Simulation summary

formula, space group, theory, result, experimental value
TiNa2O3, "P-1, no. 2", HSE06 hybrid DFT, computed smallest direct gap 5.07 eV; theoretical density 3.59 g/cm³, TiNa2O3 (phase not stated): density = 3.19 g/cm³
RuCoBaAs2, "I-4m2, no. 119", DFT (PBEsol), room-temperature resistivity 39.0 uOhm cm, -